Computed values

HfSSe, sheet
functional: HSE06 hybrid DFT
computed E_g: 1.36 eV

1T-germanium diselenide, at the lattice parameters of SnSe2
functional: rVV10
mean Fermi speed: 3.426 10⁵ m/s
C11: 48.89 GPa
C12: 18.13 GPa
C13: 11.96 GPa
C33: -0.40 GPa
C44: 1.59 GPa

MnIrIn2 (Fm-3m), at a pressure of 3 GPa
functional: DFT-LDA
total magnetic moment per atom: 0.92 μB per atom

W2Cu (Fm-3m)
functional: GGA-PBEsol
D(E) averaged from about 0.2 eV below to about 0.2 eV above E_F: 0.856 states/eV per atom
mean Fermi speed: 4.583 10⁵ m/s

HfVTi2O8 (Cmmm), at the lattice parameters of HfNbTi2O8
functional: TPSS
total magnetic moment per atom: 0.08 μB per atom

TlBiS2 (R-3m)
functional: GW (G₀W₀@PBEsol)
computed E_g: 0.85 eV
lab value: band gap 0.4 eV

Al2TeSe (R3m)
functional: PET-OMAD-S+D3(BJ) (machine-learned potential)
enthalpy of formation: -0.37 eV per atom

Ni4CuIn5 (P4/m)
functional: SevenNet-0 (machine-learned potential)
enthalpy of formation: -0.09 eV per atom

Ca2CdSnCl8 (P4mm)
functional: optB88-vdW
m_h* (harmonic average over directions): 2.927 m₀

AsSbSTe2 (R3m)
functional: DFT-LDA
enthalpy of formation: -0.15 eV per atom

Ti6CN5 (C2/m)
functional: r2SCAN meta-GGA
lattice parameter a: 5.213 angstrom
b-axis length: 9.026 angstrom
unit-cell edge length c: 5.213 angstrom
calculated density: 5.304 g/cc
avg. NN distance r_NN: 2.103 angstrom
conventional unit cell angle β: 109.5 degrees

ZrSi4C5 (P3m1)
functional: PET-OMat-S (machine-learned potential)
enthalpy of formation: -0.10 eV per atom

W4CoNi (R-3m)
functional: PET-OMat-S (machine-learned potential)
lowest Γ-point phonon frequency excluding acoustic modes (imaginary reported as negative): -51.99 cm^-1

InGaTe2 (I222), +1% biaxial strain in the (010) plane
functional: GGA-PBE
strain energy: 0.658 meV per atom
⟨σ_∥⟩ (tension positive): 0.411 GPa

ordered CuIn0.5Al0.5O2 (P-3m1)
functional: GGA-PBE
remark: doubtful
m_h* (harmonic average over directions): 3.382 m₀

L10 MnGa (P4/mmm)
functional: GGA-PBEsol
average volume per atom: 12.8 Å3/atom

ZrSiC2 (R3m)
functional: r2SCAN0
computed direct gap E_g,dir: 2.590 eV

rhombohedral perovskite potassium niobate
functional: HSE06@PBE
computed direct gap E_g,dir: 4.824 eV

CaMgW2O8 (I-4)
functional: GGA-PBEsol
lattice parameter a: 5.111 angstrom
unit-cell edge length c: 10.87 angstrom
calculated density: 6.549 g/cc
avg. NN distance r_NN: 1.893 angstrom

WS2, sheet, +2% uniaxial strain in its plane, at right angles to a shortest lattice vector, other dimensions held
functional: GGA-PBE
lowest Γ-point phonon frequency excluding acoustic modes (imaginary reported as negative): 283.4 cm^-1

zinc-blende gallium antimonide (F-43m), [001] axis strained uniaxially by +2%
functional: GGA-PBE
strain energy: 1.865 meV per atom
uniaxial stress (+ tensile, − compressive): 1.107 GPa

Nb3Mo3PtAl (Pmm2)
functional: PET-MAD-S 1.6 (machine-learned potential)
lowest Γ-point phonon frequency excluding acoustic modes (imaginary reported as negative): 106.2 cm^-1

ordered Sn0.5Si0.5SSe (C2), biaxial ε_∥ = +1.5%, (001) plane
functional: GGA-PBEsol
lattice parameter a: 8.281 angstrom
b-axis length: 9.590 angstrom
unit-cell edge length c: 5.692 angstrom
calculated density: 3.798 g/cc
avg. NN distance r_NN: 2.235 angstrom
min. Sn–1NN distance: 2.448 angstrom

CdSeO4 (cadmium selenate) (Cmcm)
functional: GGA-PBE
computed direct gap E_g,dir: 2.046 eV

2H-silicon carbide, +1.12% [0001]/[1-100] shear strain
functional: PET-OMAD-S (machine-learned potential)
strain energy: 0.666 meV per atom
shear stress component: 1.792 GPa

Ga4AlAs4Sb (Imm2), -2.4% uniaxial strain along [001]
functional: r2SCAN meta-GGA
computed E_g: 0.60 eV

PtPdNi2Si4 (Pm), biaxial ε_∥ = -1%, (001) plane
functional: GGA-PBE
lattice parameter a: 5.357 angstrom
b-axis length: 3.438 angstrom
unit-cell edge length c: 5.937 angstrom
calculated density: 8.066 g/cc
avg. NN distance r_NN: 2.358 angstrom
min. Pd–1NN distance: 2.349 angstrom

ordered Ge1.5Si0.5C (P6_3/mmc)
functional: GGA-PBE
D(E) averaged from about 0.4 eV below to about 0.4 eV above E_F: 0.272 states/eV per atom

InBNSb (P3m1)
functional: r2SCAN meta-GGA
calculated density: 6.239 g/cc
avg. NN distance r_NN: 1.901 angstrom
lattice parameter a: 3.620 angstrom
unit-cell edge length c: 6.129 angstrom
average nearest-neighbor distance at the 3-coordinate Sb site: 2.308 angstrom

GeSb2SeTe3 (Imm2)
functional: r2SCAN meta-GGA
average volume per atom: 31.8 Å3/atom

Ni2Cu3 (C2/m), biaxial ε_∥ = +2.4%, (001) plane
functional: DFT-LDA
remark: doubtful
D(E) averaged from about 0.2 eV below to about 0.2 eV above E_F: 0.801 states/eV per atom

YSc2N3 (C2/m), [010] axis strained uniaxially by +1.5%
functional: GGA-PBE
D(E) averaged from about 0.4 eV below to about 0.4 eV above E_F: 0.038 states/eV per atom